We ran DFT-PBE on Sb_Si in TiTaSi2 [Immm, #71] (at a (010) biaxial strain of +1% (ordered structure's axes), site fraction 1/16) and found that its density of states within about 0.4 eV of the Fermi level is 0.525 states/eV per atom.
When wurtzite GaAs [P6_3mc, #186] is calculated with HSE06@PBE, the computed band gap is 0.7 eV. Measurements on GaAs (F-43m) find a band gap of 1.43 eV (bulk).
We ran DFT (LDA) on In_Ga in ordered Ga0.25Al0.75P0.25As0.75 [R3m, #160] (on 1 of 4 sublattice sites) (remark: doubtful: it includes the strain energy of another functional's geometry) and found that its substitution energy is 0.3 eV.
We ran MACE-MPA-0+D3(BJ) (machine-learned potential) on Cl_I in demicheleite-(I) (BiSI) (on 1 of 8 sublattice sites) and found that its substitution energy is -0.4 eV.
When a neutral Li interstitial in α-cristobalite-like CO2 [P41212] (24-atom cell) is calculated with DFT (LDA), the net spin moment of the cell is 1 μB and the largest spin moment on one atom is 0.163 μB.
We ran DFT (LDA) on B1 YN(001) surface (7.4 Å slab) (remark: doubtful: it includes the strain energy of another functional's geometry) and found that its surface energy is 1.3 J/m2.
When Ti4NbN5 [Immm, #71] is calculated with DFT (LDA) (remark: doubtful: it includes the strain energy of another functional's geometry), the formation energy is -2.3 eV/atom.
When the (11-20) surface of AgHf2N3 [R-3m] (9.8 Å film) is calculated with DFT-PBE, the ionization potential is 4.4 eV.